Computed values

crystal & space group & theory & bulk modulus B0 [GPa] \\
\hline
La4Y2O9 & P2_1/c & r²SCAN & 133 \\
copper metasilicate & C2/m & r2SCAN+U+rVV10 & 37 \\
Sr2LaTaO6 & Pc & r²SCAN & 126 \\
PbLuO2 & R-3m & r²SCAN & 111 \\
TaCoSi & F-43m & r²SCAN & 219 \\
YHfRe4 & P6_3mc & r²SCAN & 244 \\
V6Mo5Ru & Immm & r²SCAN & 245 \\
Ru4AlGe3 & Pmmm & r²SCAN & 234 \\
Zr2Ge2SbTe & P4/nmm & r2SCAN+rVV10 & 64 \\
MgZnGeSeBrCl3 & P3m1 & r²SCAN & 16 \\
CsB4O6 & R-3c & r²SCAN & 44 \\
Rb2LiCuMg2Te3Se & P1 & r2SCAN+rVV10 & 25 \\
Ba2Ta7O9S & P4mm & r²SCAN & 143 \\
Ti3Pt7Au4 & Cmmm & r²SCAN & 212 \\
Sc5Ti4N7 & C2/m & r²SCAN & 191 \\
ZnIn2GeN4 & I-42m & r²SCAN & 158 \\